At the r2SCAN+rVV10 level, BaMnGeS4 [Fdd2] shows an electron DOS mass mde of 1.5 m_e, a conduction-band effective DOS at 300 K of 4.8e+19 per cm³, a ΔE to next CB (same spin) of 0.15 eV, a hole eff. mass of 11 m_e, an effective hole mass for density of states calculations of 7.0 m_e and an effective DOS Nv (T = 300 K) of 4.7e+20 per cm³.
According to r2SCAN, CaYIrPd [F-43m, cubic] has a Re(ε) at 633 nm of -10 and an imaginary part of the dielectric function at 633 nm of 14.
According to r2SCAN, Pt2SnGe [Pmmn] has an E_f of -0.52 eV per atom.
At the r2SCAN+U level, cubic RbNiF3 shows a mean net atomic charge of Rb from Bader analysis of 0.90 e, a mean net atomic charge of Ni from Bader analysis of 1.50 e and a mean net atomic charge of F from Bader analysis of -0.80 e.
According to r2SCAN, Hf2Co2Pd [P4/mbm, tetragonal] has a principal component of the electric field gradient at the hafnium site of 13.7 ×10²¹ V/m², a hafnium electric field gradient (EFG) asymmetry parameter of 0.02, a magnitude of e²qQ/h at the Hf site of 1116 MHz, a max. NQR freq. (Hf) of 239 MHz, a principal component of the electric field gradient at the cobalt site of 3.71 ×10²¹ V/m² and a cobalt electric field gradient (EFG) asymmetry parameter of 0.52.
According to r2SCAN, PbB4O7 [Pmn21, orthorhombic] has a pressure derivative of the band gap of 16.0 meV/GPa, a calculated dE_g/d ln V of -2.53 eV, a calculated V(∂Eg^dir/∂V) of -4.26 eV and an incompressibility K of 159 GPa.
According to r2SCAN+rVV10, Y2N [R-3m, rhombohedral] has a principal component of the electric field gradient at the yttrium site of -0.42 ×10²¹ V/m², an yttrium electric field gradient (EFG) asymmetry parameter of 0.00, a principal component of the electric field gradient at the nitrogen site of 0.40 ×10²¹ V/m², a nitrogen electric field gradient (EFG) asymmetry parameter of 0.00, a magnitude of e²qQ/h at the N site of 0.199 MHz and a max. NQR freq. (N) of 0.150 MHz.
According to r2SCAN, Fe3Ni2Pd [Cmmm, orthorhombic] has an absorption cross section per unit volume of a small sphere in water from 400 to 700 nm of 13 μm²/μm³ and an absorption cross section per unit volume of a small sphere in water from 700 to 1350 nm of 5.5 μm²/μm³.
At the r2SCAN level, LaMgRu [Cmce, orthorhombic] shows an E_f of -0.24 eV per atom.
According to r2SCAN+U, VO2Te [C2/m, monoclinic] has a local magnetic moment on V of 1.81 μB.
At the r2SCAN level, NbMnRu2 [P4/mmm, tetragonal] (remark: metallic, and in good metals electrons carry most of the heat) shows a B/G ratio of 2.04, a longitudinal speed of sound of 6.18 km s⁻¹, a speed of sound (transverse waves) of 3.37 km s⁻¹, an average speed of sound of 3.75 km s⁻¹, a θD of 456 K and a minimum lattice thermal conductivity of 1.2 W/m·K.
According to r2SCAN+rVV10, KCuSe3 [C2/c] has a lightness (L*) of 61, an a* value of 4, a CIELAB b* of 2 and a chroma C* of 4.